Computed values

When N substituting for C in LaRu2Zn2C (P4/mmm) (1 in 4) is calculated with r²SCAN, the lattice constant a is 4.116 Å, the lattice constant c is 5.595 Å, the mean distance from the doped site to its 4 nearest neighbours is 2.104 Å and the change in volume per atom is -0.284 %.
When the (10-10) surface of Sc3As2S (P-3m1) (13.1 Å film) is calculated with PET-MAD-S 1.6 (machine-learned potential), the surface energy is 1.9 J/m².
We ran HSE06 on the (100) face of Cs2RhF4Cl2 (I4/mmm) (d_slab = 10.4 Å) and found that its ionization potential is 7.5 eV.
When the (001) surface of Pd8Zn2As (Immm) (13.2 Å film) is calculated with r²SCAN, the surface energy is 1.4 J/m².
We ran r²SCAN on the (110) face of Ta2VW3 (P4/mmm) (d_slab = 4.5 Å) and found that its density of states within about 0.2 eV of the Fermi level is 1.256 states/eV per atom.
When Sc3In2Al3N8 (R3m) is calculated with EV93, the computed widest gap near the Fermi level is 1.029 eV and the computed gap between filled and empty levels is 1.029 eV.
We ran PBEsol on PbCd3SeS3 (Cm) and found that its mean electron effective mass is 0.33 electron masses.
We ran r²SCAN on Mg11AuZn2Ga2 (P1) (dopants on mutually distant sites) and found that its density of states within about 0.4 eV of the Fermi level is 0.350 states/eV per atom.
We ran HSE06 on the (110) face of Cd2HgSSe2 (Cmc2_1) (d_slab = 12.8 Å) and found that its computed band gap is 1.9 eV.
When La6InSn2 (P-62m) is calculated with HSE06 (remark: doubtful: it includes the strain energy of another functional's geometry), the formation energy is -0.6 eV per atom.
We ran r²SCAN on the (110) face of FeCo4Pt5 (Pmmm) (d_slab = 4.3 Å) and found that its work function is 5.1 eV.
We ran HSE06 on CaZn2Ga3 (P6/mmm) and found that its density of states within about 0.4 eV of the Fermi level is 0.293 states/eV per atom.